1. Au<sub>2</sub>Pd<sub>8</sub>Te in C2/m, (100) slab, t<sub>film</sub> = 20.6 Å: r2SCAN+SOC (remark: doubtful: it includes the strain energy of another functional's geometry) E<sub>surf</sub> 1.63 J/m2